Calculated properties

[r²SCAN ΔSCF on r²SCAN+rVV10 geometries] (101) surface of α-cristobalite SiO2 with a single-silanol density of 4.9 nm⁻², Cl atom (in Cl3MoO; bonded to Mo; one of 3 alike) of the adsorbed product of the step O-H* + MoOCl4 → O-MoOCl3* + HCl, θ = 0.61 nm⁻² (remark: not checked against measurements; the product may have lower forms): Cl 2p3/2 initial-state shift vs. Mo-bound Cl in MoOCl4(g) = 0.01 eV
[r²SCAN ΔSCF on r²SCAN+rVV10 geometries] clean W(110) surface, Cl atom (bonded to Hf) of intact adsorbed HfCl4, θ = 0.88 nm⁻² (remark: not checked against measurements): initial-state contribution to the Cl 2p3/2 core-level shift relative to Cl bonded to Hf in gas-phase HfCl4, with the work function of the adsorbate-free surface added = -0.96 eV